DFT results

Formula & Method & Result \\
\hline
manganese adatom on a free-standing trigonal-prismatic (2H) MoS$_{2}$ monolayer & rev-vdW-DF2 & most stable charge with Fermi level in mid gap 1 e \\
F_ad on free-standing ML 2H-WS$_{2}$ at 4% tensile biaxial strain & rev-vdW-DF2 & most stable charge with Fermi level in mid gap 0.00 e \\
Sc on Se's site in free-standing monolayer 2H-WSe2 & dielectric-dependent range-separated hybrid r2SCAN & most stable charge with Fermi level in mid gap 0.00 e; highest stable charge 1 e; lowest stable charge -1 e \\